Simulation summary

| Formula | Space group | System | Theory | Remark | Result |
|---|---|---|---|---|---|
| HfSTe | - | V substituting for Hf in a sheet, under +2% of biaxial strain in its plane, 8.33% V | DFT-LDA | doubtful: the moment doesn't fit the electron count, so bands are partly filled on this k-mesh | total magnetic moment per cell 2 μB; highest spin moment of any atom 2.072 μB |
| inverse spinel MgGa2O4 | Imma | neutral Ga vacancy (4-fold site), 28-atom cell | DFT (PBEsol) | - | total magnetic moment per cell 3 μB; highest spin moment of any atom 0.567 μB |
| ordered Ge₁.₅Si₁.₅N₄ | P-6 | neutral N-site vacancy (V_N) (next to 3 Ge), simulation box of 28 atoms | RPBE | - | total magnetic moment per cell 1 μB; highest spin moment of any atom 0.087 μB |
| kesterite Cu₂ZnSnSe₄ | I-4 | Mn-on-Cu substitution (Mn_Cu) (site 1 of 2), doped at 1 in 8, biaxially strained by +2.4% in the (001) plane | DFT-LDA | doubtful: the moment doesn't fit the electron count, so bands are partly filled on this k-mesh | total magnetic moment per cell 4.469 μB; highest spin moment of any atom 4.311 μB |
| In6Te3Se2S | P3m1 | Pb substituting for In (site 2 of 6), 1 in 24 | r2SCAN+rVV10 | doubtful: the moment doesn't fit the electron count, so bands are partly filled on this k-mesh | total magnetic moment per cell 0.778 μB; highest spin moment of any atom 0.119 μB |
| InGaAlAs3 | Imm2 | neutral As vacancy (next to 2 Al and 2 In), 30-atom cell | DFT-LDA | doubtful | total magnetic moment per cell 0.343 μB; highest spin moment of any atom 0.017 μB |
| CuBi2LaSe5 | P3m1 | Cl substituting for Se (site 5 of 5), 1 in 20 | PBE+D3(BJ) | doubtful: the moment doesn't fit the electron count, so bands are partly filled on this k-mesh | total magnetic moment per cell 0.562 μB; highest spin moment of any atom 0.056 μB |
| ordered Hf₀.₂₅Zr₀.₇₅O₂ | P-4m2 | In-on-Hf substitution (In_Hf), 1/4 substitution | DFT (PBE) | - | total magnetic moment per cell 0.931 μB; highest spin moment of any atom 0.048 μB |
| Mg2Ti3O8 | P63mc | Ag substituting for Mg (4-fold site), 1 in 4 | r2SCAN+rVV10 | - | total magnetic moment per cell 1 μB; highest spin moment of any atom 0.368 μB |
| ordered Ga₀.₅Al₀.₅P | R3m | neutral P-site vacancy (V_P) (next to 1 Al and 3 Ga), simulation box of 28 atoms | DFT (PBE) | doubtful | total magnetic moment per cell 0.026 μB; highest spin moment of any atom 0.002 μB |
| NaGe₃P₃ | Pmc2₁ | neutral P-site vacancy (V_P) (site 3 of 3), simulation box of 28 atoms | DFT (r2SCAN) | - | total magnetic moment per cell 1 μB |
| GeCrTe₃ | - | Fe-on-Cr substitution (Fe_Cr) in a sheet, 1/6 substitution | DFT (PBEsol) | - | total magnetic moment per cell 16 μB; highest spin moment of any atom 3.335 μB |
| WMoS3Se | P3m1 | Sb substituting for Mo, 1 in 4 | PBE+D3(BJ) | doubtful | total magnetic moment per cell 1 μB |
| ordered Ga₀.₆Al₀.₄N | Cm | neutral N-site vacancy (V_N) (site 3 of 5), simulation box of 30 atoms | DFT (r2SCAN) | - | total magnetic moment per cell 1 μB; highest spin moment of any atom 0.109 μB |
| Sr₂FeH₆ | Fm-3m | neutral native Fe interstitial (Feᵢ), simulation box of 36 atoms | r2SCAN+rVV10 | doubtful: the moment doesn't fit the electron count, so bands are partly filled on this k-mesh | total magnetic moment per cell 2.671 μB; highest spin moment of any atom 2.136 μB |
| ordered GeS₀.₅Se₁.₅ | C2 | As-on-Se substitution (As_Se) (site 1 of 2), dopant: As, 8.33% | DFT (PBE) | - | total magnetic moment per cell 1 μB; highest spin moment of any atom 0.328 μB |